First-principles data

| Crystal | System | Theory | Remark | Result |
|---|---|---|---|---|
| pseudomorphic Al0.25Ga0.75N on GaN(0001) | Ga atom (bonded to 3 N at 1.88 Å and 1 H at 1.93 Å; bonded to the added H; 1.7 Å into the GaN from the interface at the Ga face (0001) of GaN) at interstitial H (charge +1; 0.2 Å into the Al0.25Ga0.75N from the interface at the Ga face (0001) of GaN) in a stack | hybrid DFT (HSE06) | one small model of the interface; the alloy is an ordered stand-in | intrinsic-atomic-orbital (IAO) charge of Ga (ground state) 0.86 e |
| amorphous Ga-Zn-O with Ga:Zn = 5:1 | O atom (bonded to 2 Ga and 1 Zn; 2.27 Å from the defect) at interstitial H (charge -1; as a hydroxyl; nearest metals Ga at 2.4 Å, Ga at 2.6 Å, Zn at 2.7 Å, Ga at 3.0 Å and Ga at 3.2 Å) | DFT (r2SCAN) | such values missed their lab check; a learned potential made the glass; metals trap two of the electrons; includes a lasting rearrangement of the glass | quadrupole coupling C_Q of ¹⁷O 5.59 MHz; field-gradient asymmetry η 0.60 |
| reaction Mo(CH3C(O)CC(CH3)O)(acac)* → Mo(acac)* + CH3C(O)CC(CH3)O* on Mo(110) precovered with 11.4 O per nm² | 1.75 nm² cell, acac: acetylacetonate | RPBE//rev-vdW-DF2 | the layer has a lower arrangement that the search missed; the layer rearranges into a higher form than its reference, and a lower one may exist; the barrier may be too low, as DFT didn't follow the whole path; the clean surface was searched harder than the layer; the clean surface's cell may differ in width | energy of the transition state less that on the clean surface, both relative to the gas 3.44 eV |
| amorphous SiO2 with a surface OH density of 4.1 nm⁻² | band of the symmetric C-H stretch of CH3 bonded to C (the lower in wavenumber of 2 such; one mode per cell) at the reacting site before the step (O)2Hf(NEtMe)2* + H2O → (O)2Hf(NEtMe)(OH)* + HNEtMe (earlier: Hf(NEtMe)4 binds at O-H and loses NEtMe as HNEtMe, then the grafted group loses NEtMe as HNEtMe to another O-H), cell area 1.5 nm² | DFT (PBEsol) | not checked against measurements; one small patch, and a learned potential made the glass | infrared intensity (per cell, field normal to the surface) 6.5 km/mol |
| an extra Fe atom in fluorosilicate glass (SiOF) with 7% F | mean over cells' lowest sites | HSE06 on r2SCAN geometries | not checked against measurements; the glass is a bond-switching model; inside a band | transition level above valence band (+3/+2) -1.10 eV |
| Si-I | tellurium–tellurium defect pair (Te_Si–Te_Si), most stable configuration of each charge state | DFT (r2SCAN) | - | transition level above valence band (+1/0) 0.72 eV; pressure coefficient of the transition level's height above the valence band (+1/0) -13 meV/GPa; pressure coefficient of the transition level's depth below the conduction band (+1/0) -4 meV/GPa |
| aqueous-phase scission of the scandium–nitrogen bond in ScF2(H2O)-NHSc(OH)2(H2O) (a molecular model for ScN) by H3PO4 | pathway other than the lowest located, new ligand first coordinates at the metal center, 3 additional waters treated explicitly, 1 molar etchant | r2SCAN-D4/SMD//B3LYP-D4 | this method missed its lab check; the metal has fewer neighbors than in many solids, so may react far more easily than its film; the metal may hold too few waters; ωB97M-V's barriers on metals are below measured ones; forms with a further bridge, which can be much lower, were left out | Gibbs energy barrier at 25 °C (largest rise from the reactants or any minimum reached first) 53.9 kJ/mol |
| H_i near the a-HfO2/a-SiO2 interface | host a-HfO2, depth from interface 1: 0.1 Å, bonded neighbors: 1 O at q = +1, 1 Si at q = -1, Fermi level: VBM of a-HfO2, reservoir: H2 molecules | HISS | one site in one model; the H stays a proton, with its electrons on the stack's own atoms; not checked against measurements | formation energy (charge 0) 2.37 eV |